Computed values

| Formula | Space group | Functional | Total magnetic moment per atom [Bohr magnetons per atom] |
|---|---|---|---|
| BaLaAg3 | Cmcm | DFT-r2SCAN | 0.08 |
| Ti3Cu4Sn4 | Immm | DFT-r2SCAN | 0.17 |
| dichromium phosphide (Cr2P) | P-62m | DFT-r2SCAN | 0.32 |
| Ba4GaGe3 | Pmm2 | DFT-r2SCAN | 0.07 |
| K2Np(PO4)2 | P-3 | DFT-r2SCAN | 0.00 |
| Np2Se | P-3m1 | DFT-r2SCAN | 0.00 |
| Tl3Fe2I8 | P1 | r²SCAN+U+rVV10 | 0.00 |
| FrRuF6 | R-3m | DFT-r2SCAN | 0.00 |
| YbRh3B2 | P6/mmm | DFT-r2SCAN | 0.00 |
| MnOs2O8 | P-1 | r²SCAN+rVV10 | 0.00 |
| CaLaFeSnO6 | Pc | r²SCAN+U | 0.00 |
| Ni3Ir | Pm-3m | DFT-r2SCAN | 0.83 |
| MnTa4S10 | R3m | r²SCAN+rVV10 | 0.14 |
| Na3Co(AsO4)(CO3) | P2_1 | r²SCAN+U | 0.00 |
| Sr2PaNpO6 | P21/c | r²SCAN+U | 0.40 |
| Rb3TlMn2Br9 | P-3m1 | r²SCAN+U+rVV10 | 0.00 |
| UCdBi2 | P4/mmm | r²SCAN+rVV10 | 0.00 |
| In3UI2Br6 | C2/m | r²SCAN+U | 0.00 |
| Sc4MgZr | C2/m | DFT-r2SCAN | 0.00 |
| Sc2Ni2Rh4C | I4/mmm | DFT-r2SCAN | 0.14 |
| ScZr2P | Cmcm | DFT-r2SCAN | 0.00 |
| LiUI4Cl2 | C2 | r²SCAN+rVV10 | 0.00 |
| Y6Al2Sn | Immm | DFT-r2SCAN | 0.00 |
| Sr2CoTiO6 | P4/mmm | r²SCAN+U | 0.30 |
| ZnFeI4 | I-4 | r²SCAN+U+rVV10 | 0.00 |
| Sr3YFe2O8 | Cm | r²SCAN+U | 0.64 |
| GdPdAl | Pnma | DFT-r2SCAN | 0.00 |
| Hf5Mn7 | P-3m1 | DFT-r2SCAN | 0.00 |
| Nb2Co3Ru3 | Pmmm | DFT-r2SCAN | 0.00 |
| Ni2Pt8Au | C2/m | DFT-r2SCAN | 0.37 |
| Hf2CoNi9 | P4/mmm | DFT-r2SCAN | 0.36 |
| Ba3U4N9 | R-3m | DFT-r2SCAN | 0.19 |